TaTi$_2$NbSi$_4$ (Pmmm) (under 16 GPa) was studied in DFT-r2SCAN, where its DOS within ~0.2 eV of E$_F$ equals 0.462 states/eV per atom.

Within PW91, an ultrathin sheet of YCl$_3$ is found to have an ionization potential of 8.44 eV.